Computed values

PBE0@PBE predicts that a neutral missing C atom (V$_\text{C}$) (site 2 of 3) in SiC$_7$ (space group P$\bar{4}$2m, #111) (32-atom supercell at -1% (001) epitaxial strain) has a calculated gap between filled and empty levels of 2.316 eV.

MACE-MPA-0 (machine-learned potential) gives a neutral In-on-Ga antisite (In$_\text{Ga}$) (site 1 of 2) in InGa$_2$AlS$_6$ (space group R3, #146) (30-atom supercell, elemental reference states) a formation energy of 0.0 eV.

RPBE predicts that face-centered cubic Ag (111) (4.8 Å thick) has a surface energy of 0.6 J/m². In experiments on Ag (Fm-3m), the mean surface energy is 1.14 J/m² (crystal-vapour).

BLYP+D3 gives CdZnO$_2$ (space group Cmmm, #65) a formation energy of -1.5 eV per atom.

GGA-PBEsol gives the (100) surface of AgSi4 (space group Fmmm) (7.4 Å film) (remark: doubtful) a density of states at the Fermi level of 0.248 states/eV per atom.

LDA gives Cs$_6$O$_2$ICl (space group P$\bar{6}$m2, #187) a volume of 34 Å³ per atom.

r²SCAN predicts that Hf$_3$TiN$_4$ (space group Cmmm, #65) has a density of states within about 0.4 eV of the Fermi level of 0.354 states/eV per atom.

GGA-PBEsol gives the (100) surface of Hf4CN (space group Cmmm) (11.4 Å film) a work function of 3.1 eV.